Computed values

1. ordered CdS0.5Se0.5 (P-1), V_{Cd}^× (next to 2 S and 4 Se), pure-element reservoirs, 36-atom supercell: SG4 (remark: doubtful: it includes the strain energy of another functional's geometry) formation energy 2.09 eV
2. ScYCSe (P63mc), (11-20) face, thickness t = 7.2 Å: HSE (remark: doubtful: this k-mesh is coarse for a metal) electron affinity 2.50 eV
3. Ag7AuCuSn2 (Cm): HSE theoretical band-gap energy 0.00 eV
4. W2RuNi (I4/mmm), (100) surface, 3.8 Å film: MS1 density of states within about 0.2 eV of the Fermi energy 1.049 states/eV per atom
5. Mo6WTa2, (100) film, roughly 12 angstroms thick, using the ordered phase's crystallographic axes, outermost molybdenum atoms replaced by cobalt: HISS+SOC E_vac − E_F 4.55 eV
6. InBiO2 (P63/mmc), (10-10) surface, 14.5 Å film: GGA-PBEsol density of states within about 0.2 eV of the Fermi energy 0.152 states/eV per atom
7. Fe5Hf (F-43m): GGA-PBEsol stiffness matrix element C44 103.1 GPa, largest local spin magnetic moment μ_spin 2.821 μ_B, isotropic Poisson ratio (VRH) 0.289, polycrystalline longitudinal elastic wave velocity v_l 5.558 km/s, transverse wave speed c_T in a polycrystalline solid 3.026 km/s, θ_D from the mean sound velocity 432.9 K
8. B4P2AsSb (Cm), S_{As}, 1 out of 4: HSE theoretical largest gap near E_F 0.749 eV, theoretical highest occupied to lowest unoccupied eigenvalue gap 0.000 eV
9. GaRu4Sc5 (P4/mmm): r²SCAN lattice parameter a 3.235 angstrom, lattice parameter c 16.06 angstrom
10. VMgO3 (Cmcm), Sb_{Mg}, 1 out of 6: r²SCAN energy of substitution 5.88 eV
11. Zn5Cd2Te7 (P1), Hg_{Zn} (site 2 of 5), 1 out of 10: PET-OMat-S (machine-learned potential) energy of substitution 0.69 eV
12. Ag2MgGeSe4 (I-4), Pb_{Ag} (site 2 of 2), 1 out of 8: HSE theoretical largest gap near E_F 0.986 eV, theoretical highest occupied to lowest unoccupied eigenvalue gap 0.000 eV
13. LiNaB2C2 (Pmm2): LAK atomic volume 8.7 A^3/atom
14. CmAs (Fm-3m): r²SCAN atomic volume 25.9 A^3/atom
15. AgCrO3F (C2/m), sheet, 1 layer: r2SCAN+D3(BJ) hole effective mass (harmonic mean over directions) 1.496 m_e
16. Al3Sc2Ge2, (100) film, roughly 10 angstroms thick, using the ordered phase's crystallographic axes, outermost aluminum atoms replaced by magnesium: DFT-LDA density of states within about 0.2 eV of the Fermi energy 0.404 states/eV per atom
17. RhIrMnTa (I-4m2), Rh_{Ir}^×, pure-element reservoirs, 32-atom supercell: r²SCAN (remark: doubtful: it relaxed to a cell whose proportions differ from the given one's by over 8%) formation energy 0.20 eV
18. CsK3Mg2Pb2 (Pm): r²SCAN lattice parameter a 7.105 angstrom, b-axis lattice constant 6.631 angstrom, lattice parameter c 7.438 angstrom, conventional unit cell angle β 104.1 degrees
19. Pd4PtNb (Cmmm), (100) face, thickness t = 7.8 Å: PET-OMat-S (machine-learned potential) E_surf 1.86 J m-2
20. Ga3In3Sc2N8 (Cm), V_{N}^× (site 6 of 8), supercell size: 32 atoms: r²SCAN (remark: doubtful) total spin moment m_s of the cell 0.125 μ_B, largest local spin magnetic moment μ_spin 0.010 μ_B
21. TaBSe (R-3m), Ta_{i}^×, pure-element reservoirs, 24-atom supercell: PET-MAD-S 1.6 (machine-learned potential) (remark: doubtful: it includes the strain energy of another functional's geometry) formation energy 3.04 eV
22. Bi2Te3-type indium(III) telluride (R-3m), P_{In}, 1 out of 14: GGA-PBEsol (remark: doubtful: it includes the strain energy of another functional's geometry) energy of substitution 1.45 eV
23. AgCeSi2 (Cmcm): GGA-PBEsol net spin moment 0.07 μB/atom
24. NbTeBr3 (P2/c), Nb_{Te}^×, supercell size: 40 atoms: HSE06+D3(BJ) total spin moment m_s of the cell 1 μ_B, largest local spin magnetic moment μ_spin 0.864 μ_B
25. L12 Pt3Ag (Pm-3m): r2SCAN-L density of states within about 0.4 eV of the Fermi energy 0.854 states/eV per atom
26. Sn4Cu3Au4Ni (Pmmm), Sn_{Cu}^× (site 3 of 3), supercell size: 24 atoms: HSE density of states within about 0.4 eV of the Fermi energy 0.293 states/eV per atom
27. AlFe3Si2 (P4/mmm): r²SCAN lattice parameter a 2.758 angstrom, lattice parameter c 8.313 angstrom, crystal density 6.584 g/cm^3, mean nearest-neighbour distance 2.361 angstrom, shortest interatomic distance 2.328 angstrom
28. CdSiPAs (Cc), (010) surface, 4.1 Å film: HSE theoretical direct gap E_g,dir 1.800 eV
29. Mg2B (P-3m1), (11-20) face, thickness t = 9.4 Å: rVV10 E_vac − E_F 3.92 eV
30. PtPd3As (C2/m): PBEsol+DMFT largest local d moment surviving at long times in the paramagnet 0.023 μ_B, maximum short-time (τ = 0) d-shell moment 0.730 μ_B, quasiparticle mass enhancement factor m*/m_b 1.038
31. BiCu (Pmma), sheet, 1-layer: BEEF-vdW (remark: doubtful: it includes the strain energy of another functional's geometry) enthalpy of formation 0.12 eV per atom
32. SnMgBaAs2 (Cc), K_{Ba}, 1 out of 6: GGA-PBEsol density of states within about 0.4 eV of the Fermi energy 0.145 states/eV per atom